Computed values

- HoPt4 [Cmmm], (131) surface: DFT (r2SCAN) surface formation energy 1.77 J m-2
- Al<sub>3</sub>Zn(2 2 1) surface [#221]: DFT (r2SCAN) work function Φ 4.09 eV
- Sb2AsTe [R-3m]: DFT (r2SCAN) root-mean-square Fermi speed ⟨v_F²⟩^(1/2) 12.20 10⁵ m/s, unscreened plasma frequency along a 9.35 eV, ħω_p,b 9.35 eV, Drude plasma frequency for E ∥ c 9.31 eV
- Nb<sub>4</sub>Na<sub>3</sub>O<sub>12</sub> [#1]: DFT (r2SCAN) mean atomic volume 12.6 Å³ per atom